Formula & Space group & System & Functional & Remark & Result & experimental value \\
\hline
GeNi$_3$Pt$_2$Si$_3$ & Amm2, No. 38 & - & PBEsol & - & R at 589 nm 57.35 %; index of refraction n for 589 nm light 3.115; extinction coefficient k at 589 nm 3.504; index of refraction n for 193 nm light 1.901; extinction coefficient k at 193 nm 2.427 & - \\
Sc2NiPtCu2Sn2 & P-4m2 & - & r2SCAN & doubtful & R at 589 nm 56.09 %; index of refraction n for 589 nm light 2.824 & - \\
Ag$_2$Cl$_4$CuLi & I$\bar{4}$2m, No. 121 & - & PBEsol & - & R at 589 nm 12.28 %; index of refraction n for 589 nm light 2.064; extinction coefficient k at 589 nm 0.153; index of refraction n for 193 nm light 2.230; extinction coefficient k at 193 nm 0.694 & - \\
Co$_4$LaSi & Cmmm, No. 65 & - & PBEsol & - & R at 589 nm 61.78 %; index of refraction n for 589 nm light 2.768; extinction coefficient k at 589 nm 3.843; index of refraction n for 193 nm light 1.528; extinction coefficient k at 193 nm 2.020 & - \\
GaHf$_2$In$_4$ & P4/mbm, No. 127 & - & r2SCAN & - & R at 589 nm 54.00 %; index of refraction n for 589 nm light 3.442; extinction coefficient k at 589 nm 3.194; index of refraction n for 193 nm light 0.936; extinction coefficient k at 193 nm 2.579 & - \\
Br$_3$Ca$_2$CdSb & P4/mmm, No. 123 & - & SCAN & - & R at 589 nm 20.33 %; index of refraction n for 589 nm light 2.520; extinction coefficient k at 589 nm 0.512; index of refraction n for 193 nm light 1.793; extinction coefficient k at 193 nm 1.239 & - \\
Au$_2$Cu$_3$Sn & C2, No. 5 & - & r2SCAN & - & R at 589 nm 66.69 %; index of refraction n for 589 nm light 1.986; extinction coefficient k at 193 nm 1.797 & - \\
NiPd$_2$Si$_4$ & C2/m, No. 12 & - & PBEsol & - & R at 589 nm 55.18 %; index of refraction n for 589 nm light 3.281; extinction coefficient k at 589 nm 3.310; index of refraction n for 193 nm light 1.496; extinction coefficient k at 193 nm 2.340 & - \\
ordered HfAl$_{2.5}$Ga$_{0.5}$ & C222, No. 21 & - & BEEF-vdW & - & R at 589 nm 56.13 %; index of refraction n for 589 nm light 5.308; extinction coefficient k at 589 nm 2.934; index of refraction n for 193 nm light 0.837; extinction coefficient k at 193 nm 2.783 & - \\
Zr2TiN2 & C2/m & - & r2SCAN & - & R at 589 nm 51.78 %; index of refraction n for 589 nm light 2.888; extinction coefficient k at 589 nm 2.973; index of refraction n for 193 nm light 2.127; extinction coefficient k at 193 nm 1.671 & - \\
ordered Ga$_{0.75}$In$_{0.25}$As$_{0.75}$Sb$_{0.25}$ & Cm, No. 8 & - & PBEsol & - & R at 589 nm 44.16 %; index of refraction n for 589 nm light 4.194; index of refraction n for 193 nm light 0.899; extinction coefficient k at 193 nm 2.404 & - \\
PbSi2C3 & P3m1 & Ga substituting for Si (site 1 of 4), 1 in 12 & PBEsol & - & R at 589 nm 30.39 %; index of refraction n for 589 nm light 3.348; extinction coefficient k at 589 nm 0.578; index of refraction n for 193 nm light 2.538; extinction coefficient k at 193 nm 2.748 & - \\
CaSb & P6$_3$/mmc, No. 194 & - & BEEF-vdW & - & R at 589 nm 19.19 %; index of refraction n for 193 nm light 0.924; extinction coefficient k at 193 nm 2.144 & - \\
PbSe$_4$Zn$_3$ & Pm$\bar{3}$m, No. 221 & - & PBEsol & - & R at 589 nm 51.54 %; index of refraction n for 589 nm light 3.510; index of refraction n for 193 nm light 1.127; extinction coefficient k at 193 nm 1.864 & - \\
H$_6$SnSr & R$\bar{3}$, No. 148 & - & HSE06+BSE & - & R at 589 nm 18.64 %; index of refraction n for 589 nm light 2.519 & - \\
Al$_3$PtTi$_2$ & P6$_3$/mmc, No. 194 & - & WC & doubtful & R at 589 nm 53.18 %; index of refraction n for 589 nm light 2.845; extinction coefficient k at 589 nm 3.086; index of refraction n for 193 nm light 1.319; extinction coefficient k at 193 nm 2.481 & - \\
In5CP2N2 & C2/m & - & PBEsol & - & R at 589 nm 37.91 %; index of refraction n for 589 nm light 3.623; extinction coefficient k at 589 nm 1.403; index of refraction n for 193 nm light 1.307; extinction coefficient k at 193 nm 1.891 & - \\
ordered Sn$_{0.4}$Ge$_{0.6}$S$_{0.2}$Te$_{0.5}$Se$_{0.3}$ & Pm, No. 6 & - & LDA & - & R at 589 nm 71.27 %; index of refraction n for 589 nm light 4.260; extinction coefficient k at 589 nm 5.625; index of refraction n for 193 nm light 1.109; extinction coefficient k at 193 nm 2.062 & - \\
Pb$_3$Se$_4$Zn & Pm$\bar{3}$m, No. 221 & - & PBEsol & - & R at 589 nm 52.55 %; index of refraction n for 589 nm light 4.571; extinction coefficient k at 589 nm 2.738; index of refraction n for 193 nm light 1.087; extinction coefficient k at 193 nm 1.535 & - \\
V4SeS3 & Pm & - & r2SCAN & - & R at 589 nm 51.23 %; index of refraction n for 589 nm light 3.258; index of refraction n for 193 nm light 2.319; extinction coefficient k at 193 nm 2.088 & - \\
Ba4SnS5 & I4/m & - & PBEsol & doubtful & R at 589 nm 20.22 %; extinction coefficient k at 589 nm 0.057 & - \\
beta-O$_7$V$_2$Zn$_2$ & C2/m, No. 12 & - & PBEsol & doubtful: two programs disagree under PBEsol & R at 589 nm 27.82 %; extinction coefficient k at 193 nm 1.641 & - \\
GaMn$_2$V & Fm$\bar{3}$m, No. 225 & - & PBEsol & doubtful & R at 589 nm 62.22 %; index of refraction n for 193 nm light 1.285 & - \\
AuInMgZr & F$\bar{4}$3m, No. 216 & - & PBEsol & - & R at 589 nm 46.57 %; index of refraction n for 589 nm light 3.403; extinction coefficient k at 589 nm 2.468; index of refraction n for 193 nm light 1.102; extinction coefficient k at 193 nm 2.440 & - \\
Co$_6$Si$_4$Ti & P$\bar{6}$m2, No. 187 & - & PBEsol & - & R at 589 nm 53.07 %; index of refraction n for 589 nm light 3.144; extinction coefficient k at 589 nm 3.103; index of refraction n for 193 nm light 1.988; extinction coefficient k at 193 nm 2.287 & - \\
CaIr2In2 & Fmmm & - & PBEsol & - & R at 589 nm 56.38 %; index of refraction n for 589 nm light 2.575; extinction coefficient k at 589 nm 3.291; index of refraction n for 193 nm light 1.396; extinction coefficient k at 193 nm 1.891 & - \\
SSe$_2$Sn$_3$TaTe$_5$ & Pm, No. 6 & - & r2SCAN+rVV10 & - & R at 589 nm 35.44 %; index of refraction n for 589 nm light 2.864; extinction coefficient k at 589 nm 1.678; index of refraction n for 193 nm light 1.261; extinction coefficient k at 193 nm 2.224 & - \\
Co$_7$La$_2$PtSi$_2$ & C2/m, No. 12 & - & PBEsol & - & R at 589 nm 63.01 %; index of refraction n for 589 nm light 2.913; extinction coefficient k at 589 nm 4.024; index of refraction n for 193 nm light 1.587; extinction coefficient k at 193 nm 1.829 & - \\
CuAu-type CuInS$_2$ & - & - & PBEsol & - & R at 589 nm 27.16 %; index of refraction n for 589 nm light 2.895; extinction coefficient k at 589 nm 0.852; index of refraction n for 193 nm light 1.839; extinction coefficient k at 193 nm 1.734 & CuInS2 (chalcopyrite, I-42d): refractive index 2.6 \\
HgGeO3 & R-3c & - & PBEsol & - & R at 589 nm 21.14 %; index of refraction n for 589 nm light 2.655; extinction coefficient k at 589 nm 0.328; index of refraction n for 193 nm light 1.988; extinction coefficient k at 193 nm 0.839 & - \\
SnPtTe2S2 & P-1 & - & rev-vdW-DF2 & - & R at 589 nm 50.96 %; index of refraction n for 589 nm light 3.910; extinction coefficient k at 589 nm 2.790; index of refraction n for 193 nm light 1.321; extinction coefficient k at 193 nm 2.023 & - \\
V2MoWO10 & P-4 & - & r2SCAN & doubtful & R at 589 nm 21.23 %; index of refraction n for 589 nm light 2.531; extinction coefficient k at 589 nm 0.620; index of refraction n for 193 nm light 1.657; extinction coefficient k at 193 nm 1.468 & - \\